Calculated properties

When Ni-site Si at the [11̄0] symmetric tilt Σ3 (112) grain boundary in CsCl-type NiAl (A = 0.80 nm² per solute) is calculated with DFT-r2SCAN (remark: not checked against measurements), the energy of the solute at its most stable segregation site minus that on a substitutional site in bulk NiAl is -0.60 eV.